Simulation summary

At the DFT-r2SCAN level, Cs2CdCr4O14·2H2O (P-1) shows an energy spacing of the two uppermost valence bands of 0.05 eV.
According to r2SCAN+rVV10, KSbS3 (P21) has an energy spacing of the two uppermost valence bands of 0.24 eV.
At the r2SCAN+rVV10 level, Tl(NH3)2Br (No. 15) shows an energy spacing of the two uppermost valence bands of 0.00 eV.
At the DFT-r2SCAN level, the barium calcium zirconium oxide BaCa2Zr2O7 (No. 44) shows an energy spacing of the two uppermost valence bands of 0.00 eV.
According to DFT-r2SCAN, CaWON2 (P1) has an energy spacing of the two uppermost valence bands of 0.42 eV.
At the DFT-r2SCAN level, the lithium magnesium tin chloride Li2MgSnCl6 (No. 146) shows an energy spacing of the two uppermost valence bands of 1.28 eV.
At the DFT-r2SCAN level, Cs2TiO(P2O7) (P212121) shows an energy spacing of the two uppermost valence bands of 0.00 eV.
At the r2SCAN+rVV10 level, CsLiB2Br8 (R-3) shows an energy spacing of the two uppermost valence bands of 0.00 eV.
According to DFT-r2SCAN, Sr6CdZr(BO3)6 (No. 148) has an energy spacing of the two uppermost valence bands of 0.00 eV.
According to DFT-r2SCAN, the sodium platinum protactinium selenide NaPtPaSe3 (No. 63) has an energy spacing of the two uppermost valence bands of 0.01 eV.
At the DFT-r2SCAN level, the copper magnesium indium sulfide CuMg2InS4 (No. 121) shows an energy spacing of the two uppermost valence bands of 0.00 eV.
At the DFT-r2SCAN level, Ca2SiO3Cl2 (No. 87) shows an energy spacing of the two uppermost valence bands of 0.07 eV.
At the DFT-r2SCAN level, SbO(SO4) (P-1) shows an energy spacing of the two uppermost valence bands of 1.15 eV.
According to r2SCAN+rVV10, C7H12Ag3N3O6S (No. 2) has an energy spacing of the two uppermost valence bands of 0.22 eV.
At the DFT-r2SCAN level, NaSrScF6 (P-31c) shows an energy spacing of the two uppermost valence bands of 0.00 eV.
At the r2SCAN+rVV10 level, LaAgTeS (R-3m) shows an energy spacing of the two uppermost valence bands of 0.00 eV.